DFT results

Crystal	Case	Functional	Remark	Local cation–anion polar displacement normal to the interface at cation plane 7 [Å]	Local cation–anion polar displacement normal to the interface at cation plane 8 [Å]
w-Al0.67Sc0.33N(0001) capacitor (Pt(111) electrodes, shorted, V = 0)	8 cation planes thick, ordered alloy with zigzag chains of the rarer cation, fcc Pt strained to fit the film, abrupt single-domain model, with Al in place of all the outermost cations at its top interface, polarized toward the top interface, planes counted from the interface that the polarization points away from	r2SCAN+rVV10	not checked against measurements	0.51	0.53